Calculated properties

Zr3Mn3Ge2Si, (10-10) thin film, thickness t ≈ 11 Å (ordered-cell indices), Pb substitution at the outermost Ge sites by PBEsol → calculated E_g 0.00 eV
Cr2ZrS4, (001) thin film, thickness t ≈ 11 Å (ordered-cell indices), O substitution at the outermost S sites by PBEsol+SOC → calculated E_g 0.00 eV
MgLa3Al (Cmcm), (001) surface, 5.4 Å slab by HSE06 → calculated E_g 0.00 eV
YbPb3 (Pm-3m), (111) surface, 5.6 Å slab by HSE06 → calculated E_g 0.00 eV; vs observed: bulk YbPb3 (L1_2, Pm-3m): band gap = 0 eV (a metal, no gap)
Cs2YbBrCl3 (Immm) by HSE06 (remark: 4f levels left out) → calculated E_g 6.05 eV
LaY5C3Se3 (Cm) by HSE06 → calculated E_g 0.44 eV
Zr8Cu (I4/mmm), (100) surface, 4.7 Å slab by HSE06 → calculated E_g 0.00 eV
Nb2Co (I4/mcm), (101) surface, 3.8 Å slab by HSE06 → calculated E_g 0.00 eV
YPt3P (I4mm), (100) surface, 7.9 Å slab by HSE06 → calculated E_g 0.00 eV
Sc2ZrPd (P4/mmm), (110) surface, 9.3 Å slab by r2SCAN+SOC → calculated E_g 0.00 eV
InGa2Te2Se (Cm), free-standing 2D crystal, N = 2 layers by HSE06+D3 → calculated E_g 1.86 eV
Ir3Ni (P-6m2), (11-20) surface, 8.1 Å film by HSE06 → calculated E_g 0.00 eV
LiInF3 (P-1), (001) surface, 13.2 Å slab by EV93 → calculated E_g 0.00 eV
CoCu2Al, (11-20) film, about 8 Å thick, with Sn for the outermost Al by HSE06 → calculated E_g 0.00 eV
ZrTiNi2Ge2 (R3m), (11-20) surface, 8.1 Å slab by HSE06 → calculated E_g 0.37 eV
Pd5AgZn4 (P4/mmm), (101) surface, 11.4 Å slab by PBEsol → calculated E_g 0.00 eV